Calculated properties

lanthanum platinum germanide (La₃Pt₂Ge₄) (C2/m, #12); MACE-MPA-0 (machine-learned potential); formation enthalpy -1.02 eV per atom
Hf₄AlC₂Te (P6̄m2, #187); r2SCAN+SOC (remark: doubtful: it includes the strain energy of another functional's geometry); formation enthalpy -0.84 eV per atom
CaPtSi (Pnma); r²SCAN; formation enthalpy -1.01 eV per atom
intermetallic AgCu₉ (Pmmm, #47); GGA-PBEsol; formation enthalpy 0.04 eV per atom